LAK on r2SCAN geometries run on underdense amorphous InGaZnO4 of density 4.75 g/cm³, In atom (bonded to 5 O; 3.21 Å from the defect) at interstitial H (charge +1; as a hydroxyl; nearest metals Ga at 2.5 Å, Ga at 2.5 Å, Zn at 2.6 Å, In at 2.9 Å and In at 3.2 Å) (remark: such values missed their lab check, which had only other elements; a learned potential made the glass; the structure isn't a minimum in HSE06) finished: ¹¹⁵In nuclear quadrupole coupling constant (C_Q) = 126 MHz